Simulation summary

According to r2SCAN+rVV10 shifted to the HSE06 gap, Sr3Po2Se (space group P-3m1) has an ordinary refractive index at 589 nm of 2.69 and an index of refraction for c-polarized light (589 nm) of 2.68.
According to r2SCAN, the strontium platinum germanide SrPt3Ge2 (space group P6/mmm) has an absorptive part of the interband relative permittivity at 3 eV of 7.9 and an absorptive part of the interband relative permittivity at 5 eV of 6.9.